Calculations on Co₂PuSi₂ in Fmmm, orthorhombic with DFT-HSE06 yield a DOS within ~0.4 eV of E_F of 0.277 states/eV per atom and a largest single-site spin moment (m_max) of 4.706 Bohr magnetons.

With DFT-r2SCAN, we obtain for O₆PtTa₂ in P4₂/mnm, tetragonal (remark: doubtful: a missing or small moment may come from starting with too little spin, or none) a DOS within ~0.4 eV of E_F of 0.433 states/eV per atom.

With vdW-DF3-opt2, we obtain for SnSTe in F-43m (on the lattice of ReSTe) a DOS within ~0.4 eV of E_F of 0.315 states/eV per atom.

With HISS, we obtain for Al₈Ni₃Rh₃Ru₂ in P4/mmm, tetragonal a DOS within ~0.4 eV of E_F of 0.211 states/eV per atom.

Calculations on In3AlB8 in P6/mmm with DFT-r2SCAN yield a DOS within ~0.4 eV of E_F of 0.262 states/eV per atom.

With r²SCAN+D3(BJ)-ATM, we obtain for C₈H₆N₂O₂Te₄ in P1̄, triclinic a DOS within ~0.4 eV of E_F of 0.089 states/eV per atom.

Calculations on AlIn2Sb3 in Imm2 (+2% uniaxial strain along [100], other dimensions held) with DFT-r2SCAN yield a DOS within ~0.4 eV of E_F of 0.324 states/eV per atom, a ΔE vs. the undeformed cell of 4.309 meV/atom and a uniaxial stress σ (positive in tension) of 2.523 GPa.

With WC, we obtain for Na3In3Ga2N6 in P-6 a DOS within ~0.4 eV of E_F of 0.476 states/eV per atom.

Calculations on ordered Hf₂.₅Ti₀.₅Rh₄In in P2/m, monoclinic (under biaxial strain of +2.4% in the (100) plane) with DFT-PBEsol yield a DOS within ~0.4 eV of E_F of 0.679 states/eV per atom, a ΔE vs. the undeformed cell of 14.27 meV/atom and a mean in-plane stress σ_∥ (positive = tensile) of 5.543 GPa.

Calculations on CrPt₄ in P1̄, triclinic with MGGAC yield a DOS within ~0.4 eV of E_F of 1.080 states/eV per atom and a largest single-site spin moment (m_max) of 3.208 Bohr magnetons.

With DFT-r2SCAN, we obtain for N₂NbY in P3m1, trigonal (P3m1 site ordering, fraction of unlike pairs = 12%) a DOS within ~0.4 eV of E_F of 0.302 states/eV per atom and a total-energy difference E − E(ordered P63/mmc) of 221.8 meV/atom.

Calculations on Ti5Ni6Al in Immm with HSE12 yield a DOS within ~0.4 eV of E_F of 0.445 states/eV per atom.

Calculations on Co₂Pt in C2/m, monoclinic (treated as non-magnetic) with DFT-r2SCAN yield a DOS within ~0.4 eV of E_F of 1.994 states/eV per atom.

Calculations on FeSi₅ in I4/mcm, tetragonal with DFT-r2SCAN yield a DOS within ~0.4 eV of E_F of 0.452 states/eV per atom, a Hill shear modulus of 58.96 GPa, an E_Hill of 156.1 GPa, a single-crystal elastic constant C11 of 274.2 GPa, a single-crystal elastic constant C12 of 74.33 GPa and a single-crystal elastic constant C13 of 69.86 GPa.

With DFT-PBEsol, we obtain for AuCu₅Sn₆ in C2/m, monoclinic ([001], [010] shear strain component = +2.25%) a DOS within ~0.4 eV of E_F of 0.356 states/eV per atom and a τ_shear of 0.486 GPa.

With DFT-PBEsol, we obtain for ordered Sr₀.₅Ca₀.₅Pd₄Sn₂ in I422, tetragonal (using the SrCaNi₈Sn₄ cell parameters) a DOS within ~0.4 eV of E_F of 0.361 states/eV per atom.

With SCAN, we obtain for La5As3 in P63/mcm a DOS within ~0.4 eV of E_F of 0.905 states/eV per atom.

With DFT-HSE06, we obtain for CrPt2Ga in P4/mmm a DOS within ~0.4 eV of E_F of 0.218 states/eV per atom and a largest single-site spin moment (m_max) of 3.798 Bohr magnetons.

Calculations on Co₂FeMnPb₂ in Pmc2₁, orthorhombic with DFT-PBEsol yield a DOS within ~0.4 eV of E_F of 0.925 states/eV per atom, a spin polarization near the Fermi level of -43.90 % and a largest single-site spin moment (m_max) of 3.271 Bohr magnetons.

With DFT-PBEsol, we obtain for Ag₄AuCoSn₆ in P3̄m1, trigonal a DOS within ~0.4 eV of E_F of 0.458 states/eV per atom.

With DFT-r2SCAN, we obtain for Be₂HgS₂Te in P3m1, trigonal a DOS within ~0.4 eV of E_F of 0.246 states/eV per atom.

With AM05, we obtain for Ti2Al3Co3 in R-3m (on the lattice of Ti2Al3Pt3) (remark: doubtful: the average over energy may be far from the value at the Fermi level itself, and can even change the other way) a DOS within ~0.4 eV of E_F of 0.994 states/eV per atom.

Calculations on CoTe in I4̄m2, tetragonal with DFT-HSE06 yield a DOS within ~0.4 eV of E_F of 0.951 states/eV per atom.

Calculations on LaNi₆Pt₄Y in Immm, orthorhombic (FM) with DFT-r2SCAN yield a DOS within ~0.4 eV of E_F of 0.781 states/eV per atom, a spin polarization near the Fermi level of -44.54 % and a largest single-site spin moment (m_max) of 0.638 Bohr magnetons.